According to r²SCAN, Ag2Zn5Ga5 in C2/m has a L* value of 92, a CIELAB red-green coordinate a* of 0.00, a CIELAB b* of 0.00 and a C*_ab of 0.00.
According to r²SCAN, monoclinic Ba2Au6ZnBi in C2/m has a L* value of 81, a CIELAB red-green coordinate a* of -1, a CIELAB b* of 5 and a C*_ab of 5.
At the r²SCAN level, rhombohedral Li8Zn2Ge3 in R-3c shows a L* value of 75, a CIELAB red-green coordinate a* of -5, a CIELAB b* of -3 and a C*_ab of 6.
According to r²SCAN, orthorhombic Hf3AuN in Cmcm has a L* value of 76, a CIELAB red-green coordinate a* of -2, a CIELAB b* of 2 and a C*_ab of 3.
At the r²SCAN level, cubic Sc3Se3S in I4132 shows a L* value of 62, a CIELAB red-green coordinate a* of -9, a CIELAB b* of -1 and a C*_ab of 9.
At the r²SCAN level, tetragonal Pd7SnSi2 in I4/mmm shows a L* value of 80, a CIELAB red-green coordinate a* of -1, a CIELAB b* of 2 and a C*_ab of 2.
At the r²SCAN level, orthorhombic Sc6Au5 in Immm shows a L* value of 68, a CIELAB red-green coordinate a* of 14, a CIELAB b* of 9 and a C*_ab of 17.
At the r²SCAN level, tetragonal ScCu12 in I4/mmm shows a L* value of 81, a CIELAB red-green coordinate a* of 3, a CIELAB b* of 0.00 and a C*_ab of 3.